{"formula": "Nb₂In₂C", "sg": "P6₃/mmc", "xc": "r2SCAN+rVV10", "net moment [μB per atom]": 0.0}
{"formula": "CuTaSe2", "sg": "Pnnm", "xc": "r2SCAN+rVV10", "net moment [μB per atom]": 0.0}
{"formula": "PdAs₃", "sg": "Im3̄", "xc": "r²SCAN", "net moment [μB per atom]": 0.0}
{"formula": "Ba₂Ca₁₃Ti₁₅Tc₂O₄₈", "sg": "P1", "xc": "r²SCAN", "remark": "the magnetic order is undecided", "net moment [μB per atom]": 0.0}
{"formula": "thallium tantalum selenide (Tl₃TaSe₄)", "sg": "I4̄3m", "xc": "r2SCAN+rVV10", "net moment [μB per atom]": 0.0}
{"formula": "YIr₃B", "sg": "Pm3̄m", "xc": "r²SCAN", "net moment [μB per atom]": 0.0}
{"formula": "V₂MoO₈", "sg": "P3̄m1", "xc": "r2SCAN+D4", "net moment [μB per atom]": 0.0}
{"formula": "NiCoTe4", "sg": "P2/m", "xc": "r²SCAN", "net moment [μB per atom]": 0.1}
{"formula": "orthorhombic zinc tin nitride", "sg": "Pna2₁", "xc": "r²SCAN", "net moment [μB per atom]": 0.0}
{"formula": "Pb₂UO₅", "sg": "Pbca", "xc": "HSE06+D3", "net moment [μB per atom]": 0.0}
{"formula": "Ca4Bi2O", "sg": "I4/mmm", "xc": "r2SCAN+rVV10", "net moment [μB per atom]": 0.0}
{"formula": "K₂MgTiS₄", "sg": "Fddd", "xc": "r2SCAN+rVV10", "net moment [μB per atom]": 0.0}
{"formula": "Ca2Pd6Si", "sg": "R-3m", "xc": "LDA", "net moment [μB per atom]": 0.0}
{"formula": "La3AsP2", "sg": "P-3m1", "xc": "r2SCAN+rVV10", "net moment [μB per atom]": 0.0}
{"formula": "B₄AsP₃", "sg": "Pmn2₁", "xc": "HSE06", "net moment [μB per atom]": 0.0}
{"formula": "NiCu2Be2", "sg": "P4/mbm", "xc": "r²SCAN", "net moment [μB per atom]": 0.0}
{"formula": "Sr₂La₂Se₅", "sg": "P3̄m1", "xc": "r2SCAN+rVV10", "net moment [μB per atom]": 0.0}
{"formula": "RbPbBiTeO₆", "sg": "Pmn2₁", "xc": "r²SCAN", "net moment [μB per atom]": 0.0}
{"formula": "PtBe", "sg": "P2₁3", "xc": "r²SCAN", "net moment [μB per atom]": 0.0}
{"formula": "Ba₅Ag₆C₃₂", "sg": "P3̄1m", "xc": "r2SCAN+rVV10", "net moment [μB per atom]": 0.0}
{"formula": "LiP3H2", "sg": "Cc", "xc": "r²SCAN", "net moment [μB per atom]": 0.0}
{"formula": "La₄CuAl₃O₁₂", "sg": "R3̄c", "xc": "r²SCAN", "remark": "the magnetic order is undecided", "net moment [μB per atom]": 0.1}
{"formula": "InSb₂Se₃S₃", "sg": "P2/m", "xc": "r2SCAN+rVV10", "net moment [μB per atom]": 0.0}
{"formula": "CaAl2C2", "sg": "P-3m1", "xc": "r²SCAN", "net moment [μB per atom]": 0.0}
{"formula": "KCuZrSe₃", "sg": "Cmcm", "xc": "HSE06", "net moment [μB per atom]": 0.0}
{"formula": "BaSiN2", "sg": "Cmce", "xc": "r2SCAN+rVV10", "net moment [μB per atom]": 0.0}
{"formula": "chalcopyrite lithium indium telluride", "xc": "r²SCAN", "net moment [μB per atom]": 0.0}
{"formula": "Sr₂ScV₂O₉", "sg": "P2₁/m", "xc": "r²SCAN", "remark": "the magnetic order is undecided", "net moment [μB per atom]": 0.1}
{"formula": "GaVO4", "sg": "Immm", "xc": "r²SCAN", "net moment [μB per atom]": 0.0}
{"formula": "Ta₈SbSe", "sg": "Pmma", "xc": "r²SCAN", "net moment [μB per atom]": 0.0}
{"formula": "AcCuSb2", "sg": "I4/mmm", "xc": "r2SCAN+rVV10", "net moment [μB per atom]": 0.0}
{"formula": "rhombohedral perovskite cesium germanium bromide", "xc": "HSE06+D3", "net moment [μB per atom]": 0.0}